DFT results

## In4S3 in Pnnm
r2SCAN+rVV10 and r2SCAN results
strongest infrared line: 156 cm-1
strongest infrared line's intensity: 651 km/mol
total infrared intensity: 3503 km/mol
highest polar longitudinal frequency: 299 cm-1

## ZnCr2TiO6 in R3, no. 146
r2SCAN+U and HSE06 results
strongest infrared line: 474 cm-1
strongest infrared line's intensity: 2685 km/mol
total infrared intensity: 9832 km/mol
highest polar longitudinal frequency: 764 cm-1

## CaAl4O7 in C2/c, no. 15
DFT (r2SCAN) results
strongest infrared line: 762 cm-1
strongest infrared line's intensity: 1297 km/mol
total infrared intensity: 7804 km/mol
highest polar longitudinal frequency: 1007 cm-1

## Ca2BiVO6 in Cmc2_1, no. 36
DFT (r2SCAN) results
strongest infrared line: 794 cm-1
strongest infrared line's intensity: 1276 km/mol
total infrared intensity: 7276 km/mol
highest polar longitudinal frequency: 876 cm-1

## CuAlTeS in Cc
DFT (r2SCAN) results
strongest infrared line: 413 cm-1
strongest infrared line's intensity: 399 km/mol
total infrared intensity: 1224 km/mol
highest polar longitudinal frequency: 450 cm-1

## AcCl3 in P63/m
r2SCAN+rVV10 and r2SCAN results
strongest infrared line: 152 cm-1
strongest infrared line's intensity: 344 km/mol
total infrared intensity: 674 km/mol
highest polar longitudinal frequency: 234 cm-1

## BaTe in Pm-3m, no. 221
r2SCAN+rVV10 and r2SCAN results
strongest infrared line: 75 cm-1
strongest infrared line's intensity: 387 km/mol
total infrared intensity: 387 km/mol
highest polar longitudinal frequency: 133 cm-1

## LiInRh4O8 in F-43m, no. 216
DFT (r2SCAN) results
strongest infrared line: 510 cm-1
strongest infrared line's intensity: 4274 km/mol
total infrared intensity: 7266 km/mol
highest polar longitudinal frequency: 630 cm-1

## TlZnPO4 in P2_1, no. 4
DFT (r2SCAN) results
strongest infrared line: 1025 cm-1
strongest infrared line's intensity: 808 km/mol
total infrared intensity: 4374 km/mol
highest polar longitudinal frequency: 1117 cm-1

## NASICON-type SrTi4(PO4)6
DFT (r2SCAN) results
strongest infrared line: 970 cm-1
strongest infrared line's intensity: 10332 km/mol
total infrared intensity: 55022 km/mol
highest polar longitudinal frequency: 1236 cm-1

## Ga2P3O9F3 in P63/m
DFT (r2SCAN) results
strongest infrared line: 1128 cm-1
strongest infrared line's intensity: 2559 km/mol
total infrared intensity: 10462 km/mol
highest polar longitudinal frequency: 1322 cm-1

## Zn2Mn3O8 in P6_3mc, no. 186
r2SCAN+U and HSE06 results
strongest infrared line: 451 cm-1
strongest infrared line's intensity: 5257 km/mol
total infrared intensity: 11480 km/mol
highest polar longitudinal frequency: 730 cm-1

## Rb3CuO2 in P2_1/c, no. 14
DFT (r2SCAN) results
strongest infrared line: 619 cm-1
strongest infrared line's intensity: 423 km/mol
total infrared intensity: 1439 km/mol
highest polar longitudinal frequency: 658 cm-1

## AlVO3 in P-1, no. 2
r2SCAN+U and HSE06 results
strongest infrared line: 504 cm-1
strongest infrared line's intensity: 772 km/mol
total infrared intensity: 4942 km/mol
highest polar longitudinal frequency: 824 cm-1

## SrCuAs2O7 in P21/c
r2SCAN and HSE06 results
strongest infrared line: 814 cm-1
strongest infrared line's intensity: 582 km/mol
total infrared intensity: 5728 km/mol
highest polar longitudinal frequency: 932 cm-1

## Zn3(AsO4)2 in P2_1/c, no. 14
DFT (r2SCAN) results
strongest infrared line: 830 cm-1
strongest infrared line's intensity: 1347 km/mol
total infrared intensity: 6649 km/mol
highest polar longitudinal frequency: 914 cm-1

## Ba2Zn2(PO4)2(TeO3) in P2_1/c, no. 14
DFT (r2SCAN) results
strongest infrared line: 1060 cm-1
strongest infrared line's intensity: 1098 km/mol
total infrared intensity: 10316 km/mol
highest polar longitudinal frequency: 1115 cm-1

## LiYMo3O8 in P3m1, no. 156
r2SCAN+U and HSE06 results
strongest infrared line: 406 cm-1
strongest infrared line's intensity: 2447 km/mol
total infrared intensity: 12661 km/mol
highest polar longitudinal frequency: 821 cm-1

## Ba2CaGa2P4 in C2/m, no. 12
r2SCAN+rVV10 and r2SCAN results
strongest infrared line: 234 cm-1
strongest infrared line's intensity: 1548 km/mol
total infrared intensity: 5048 km/mol
highest polar longitudinal frequency: 379 cm-1

## SrSe2F10 in C2/c, no. 15
r2SCAN+rVV10 and r2SCAN results
strongest infrared line: 332 cm-1
strongest infrared line's intensity: 684 km/mol
total infrared intensity: 4193 km/mol
highest polar longitudinal frequency: 670 cm-1

## SmCuO2 in R-3m
DFT (r2SCAN) results
strongest infrared line: 303 cm-1
strongest infrared line's intensity: 1273 km/mol
total infrared intensity: 2161 km/mol
highest polar longitudinal frequency: 714 cm-1

## weberite-type Ag2MgFeF7
r2SCAN+U and HSE06 results
strongest infrared line: 509 cm-1
strongest infrared line's intensity: 538 km/mol
total infrared intensity: 2964 km/mol
highest polar longitudinal frequency: 601 cm-1

## TlAs2O6 in P-31m, no. 162
DFT (r2SCAN) results
strongest infrared line: 569 cm-1
strongest infrared line's intensity: 1390 km/mol
total infrared intensity: 6186 km/mol
highest polar longitudinal frequency: 747 cm-1

## CsP4N7 in Pnma, no. 62
DFT (r2SCAN) results
strongest infrared line: 1176 cm-1
strongest infrared line's intensity: 4354 km/mol
total infrared intensity: 18455 km/mol
highest polar longitudinal frequency: 1373 cm-1

## MgCdZn2S4 in I-42m, no. 121
DFT (r2SCAN) results
strongest infrared line: 267 cm-1
strongest infrared line's intensity: 1066 km/mol
total infrared intensity: 2425 km/mol
highest polar longitudinal frequency: 401 cm-1

## Hf(P2S6)2 in I4_1/a, no. 88
DFT (r2SCAN) results
strongest infrared line: 549 cm-1
strongest infrared line's intensity: 1750 km/mol
total infrared intensity: 6992 km/mol
highest polar longitudinal frequency: 627 cm-1

## CaCoF5 in C2/c, no. 15
r2SCAN+U and HSE06 results
strongest infrared line: 567 cm-1
strongest infrared line's intensity: 680 km/mol
total infrared intensity: 2360 km/mol
highest polar longitudinal frequency: 700 cm-1

## Sr3Cu2Fe2O5S2 in I4/mmm
r2SCAN and PBEsol+U results
strongest infrared line: 288 cm-1
strongest infrared line's intensity: 3837 km/mol
total infrared intensity: 10422 km/mol
highest polar longitudinal frequency: 750 cm-1

## BaZnCl4 in Pnna, no. 52
r2SCAN+rVV10 and r2SCAN results
strongest infrared line: 278 cm-1
strongest infrared line's intensity: 121 km/mol
total infrared intensity: 795 km/mol
highest polar longitudinal frequency: 317 cm-1

## FePO4·2H2O in P2_1/c, no. 14
r2SCAN+U and HSE06 results
strongest infrared line: 3144 cm-1
strongest infrared line's intensity: 2107 km/mol
total infrared intensity: 14467 km/mol
highest polar longitudinal frequency: 3547 cm-1

## TlC3H2S in P-1, no. 2
DFT (r2SCAN) results
strongest infrared line: 1108 cm-1
strongest infrared line's intensity: 173 km/mol
total infrared intensity: 816 km/mol
highest polar longitudinal frequency: 3172 cm-1

## La2GaSbO7 in Imma, no. 74
DFT (r2SCAN) results
strongest infrared line: 368 cm-1
strongest infrared line's intensity: 1764 km/mol
total infrared intensity: 9169 km/mol
highest polar longitudinal frequency: 687 cm-1